At the TM level, cubic ordered Hf0.5Zr0.5Mn2 (F-43m) ([110] axis strained uniaxially by -0.5%) shows a magnetic moment of 0.5 μB per atom.
According to DFT-LDA, FeCu2Ga4 (I4/mmm) (on the lattice of FeCu2Al4) has a magnetic moment of 0.1 μB per atom.
According to PBEsol+SOC, Y2MnCo2 (Immm) has a magnetic moment of 0.6 μB per atom.
At the DFT-LDA level, cubic MnCo7 (Fm-3m) shows a magnetic moment of 0.2 μB per atom.
At the TM level, tetragonal Sc2TiInO (P4/mmm) (in the Sc2TiAlO lattice) shows a magnetic moment of 0.1 μB per atom.
At the r2SCAN meta-GGA level, trigonal Mo3SSe3Te2 (P3m1) (in the Zr3SSe3Te2 lattice) shows a magnetic moment of 0.7 μB per atom.
At the DFT-LDA level, YCo3B2 (P6/mmm) (on the lattice of ScCo3B2) (remark: doubtful) shows a magnetic moment of 0.0 μB per atom.
According to optB86b-vdW+SOC, rhombohedral FrOsF6 (R-3m) (ε_biax = -2% in the (10-10) plane) has a magnetic moment of 0.4 μB per atom.
According to HSE06 hybrid DFT, FePtMnNi5 (P4/mmm) has a magnetic moment of 1.4 μB per atom.
According to HSE06 hybrid DFT, YCoF6 (R-3) has a magnetic moment of 0.5 μB per atom.
According to AM05, Sc2MnAuC (P4/mmm) (at 6 GPa) (remark: not the ground state) has a magnetic moment of 0.4 μB per atom.
At the DFT-LDA level, tetragonal FePt2Ni (P4/mmm) ([001] axis strained uniaxially by -1.5%) shows a magnetic moment of 1.1 μB per atom.